We ran r2SCAN+rVV10 on KGeBr₃ (Cc) and found that its atomic volume is 33.1 Å3/atom.
We ran r2SCAN on Li7NbO4F4 (Fmm2) and found that its atomic volume is 8.5 Å3/atom.